r2SCAN+rVV10 run on a-SiO₂ with 4.1 Si-CH₃ groups/nm², etch step (*O)3Si(CH3) + HF(g) + H2O(g) → (*O)2SiF(CH3) + *OH + H2O(g) (HF breaking the Si-O back bond, with H2O as the proton's relay), initial d(Si-O) = 1.62, 1.64, 1.67 Å and d(Si-C) = 1.85 Å at the reacting Si, 1.62 Å bond broken, cell area 1.45 nm² (remark: one patch of a glass that a learned potential made; one site of one small amorphous model) finished: lower limit of the transition-state imaginary vibrational frequency = 392 cm⁻¹